First-principles data

| compound | system | functional | remark | Ga 2p3/2 binding energy shift relative to the substrate peak [eV] |
|---|---|---|---|---|
| clean GaN(10-10) slab | surface Ga atom (bonded to H and 3 N; 0.1 Å above the adsorbate-free surface's top heavy atom; one of 2 alike) beside reacted Si2H6 (split into H4Si2 (on N) and 2 × H (on Ga)), coverage 1.01 per nm² | HSE06 ΔSCF on r²SCAN+rVV10 geometries | its lab check passed, but had no case like this; other products may be lower | 0.34 |